a (110)-oriented Nb3 Ta2 Zr1 surface (P4/mmm) (4.7 Å slab) was studied in r2SCAN, where its work function equals 4.4 eV.
a (110)-oriented Al1 Cu4 Sc5 surface (P4/mmm) (9.1 Å slab) was studied in r2SCAN, where its work function equals 3.7 eV.
The (110) surface of Fe5Co2Pt2Ni (P4mm) (7.6 Å film) was studied in r2SCAN+rVV10, where its work function equals 4.9 eV.
Within r2SCAN, a (100)-oriented Ca1 La2 Ni2 surface (Cmmm) (8.3 Å slab) is found to have a work function of 2.3 eV.
Within N12, a (11-20)-oriented Bi2 Ni1 Pt1 surface (P-3m1) (6.4 Å slab) is found to have a work function of 4.1 eV.
Within HSE06, a (101)-oriented Ag1 Rh2 Zn3 surface (P4/mmm) (11.5 Å slab) is found to have a work function of 3.9 eV.
Experiment gives Ni (Fm-3m) a work function of 5.35 eV. Within BEEF-vdW, a (10-11)-oriented nickel surface (R-3m) (10.5 Å slab) is found to have a work function of 5.2 eV.
a (100)-oriented Fe2 Si2 U1 surface (I4/mmm) (7.8 Å slab) was studied in SOGGA (remark: doubtful), where its work function equals 4.4 eV.
Within PBEsol, a (10-10)-oriented Co1 Ni1 P4 W2 surface (P-3m1) (8.6 Å slab) is found to have a work function of 5.1 eV.
a (100)-oriented TlSe-type InGaSe2 surface (I4/mcm) (8.1 Å slab) was studied in HISS, where its work function equals 5.3 eV.
Within mBEEF, a (110)-oriented Pd4 Pt5 Rh1 surface (P4/mmm) (7.8 Å slab) is found to have a work function of 5.4 eV.
a (001)-oriented Al1 Ta3 surface (Cmcm) (4.7 Å slab) was studied in HSE06, where its work function equals 4.8 eV.
The (100) surface of WCoPt2 (I4/mmm) (7.5 Å film) was studied in LDA, where its work function equals 5.1 eV.
Within HSE06, a (010)-oriented Cd5 O6 Zn1 surface (C2/m) (4.9 Å slab) (remark: doubtful) is found to have a work function of 5.1 eV.
Within vdW-DF2, a (100)-oriented Au1 Mg1 Zn2 surface (I4/mmm) (4.0 Å slab) (remark: doubtful) is found to have a work function of 3.3 eV.
Within MS-PBEl, a (101)-oriented Hf1 Pd1 Zn4 surface (P4/mmm) (11.5 Å slab) is found to have a work function of 4.1 eV.
Within SCAN+rVV10, the (101) surface of NbSn2 (I4/mcm) (8.6 Å film) is found to have a work function of 4.4 eV.
Within TASK, a (10-10)-oriented Al1 Pt1 Th1 surface (P-62m) (6.2 Å slab) is found to have a work function of 2.1 eV.
A sheet of Ge1 Se1 Te1 (C2/m) (1-layer) was studied in HSE06+D3(BJ) (remark: doubtful), where its work function equals 4.8 eV.
a (001)-oriented Al1 Ca1 Ga2 surface (Pnma) (16.7 Å slab) was studied in LDA, where its work function equals 4.0 eV.
Within HSE06, a (110)-oriented Al1 Pd1 Zr2 surface (P4/mmm) (4.2 Å slab) is found to have a work function of 3.8 eV.
Within MVS, a (110)-oriented Co1 Ni1 Pt2 surface (P4/mmm) (3.8 Å slab) is found to have a work function of 5.1 eV.
Within HSE06, the (0001) surface of Ta3W (R-3m) (3.8 Å film) is found to have a work function of 3.8 eV.
As substituting for Ge in a sheet of GeSbTe3 (14.3% As) was studied in HISS (remark: doubtful), where its work function equals 5.2 eV.